Measurements on the (110) surface of ZnSe (F-43m) find a surface energy of 0.6 J/m² ((110) face, fracture energy, fracture experiments).
Task: estimate the LDA+U result for the sphalerite zinc selenide(110) surface (4.1 Å thick film) (remark: doubtful: it includes the strain energy of another functional's geometry).
Answer: surface energy 0.44 J/m²

Q: What does rVV10 give for Cu in Fm-3m?
A: The density of states within about 0.2 eV of the Fermi level is 0.305 states/eV per atom and the mean Fermi velocity is 10.92 10⁵ m/s.

Q: What does r2SCAN give for P on the S site (next to 2 Nb and 1 Ti) in titanium niobium sulfide TiNbS4 in Cmmm (substituted fraction x = 1/16)?
A: The density of states within about 0.4 eV of the Fermi level is 0.322 states/eV per atom.

Q: What does PBE+D3 give for the beta-sodium thiophosphate(001) surface (10.4 Å thick film)?
A: The ionization potential is 5.85 eV.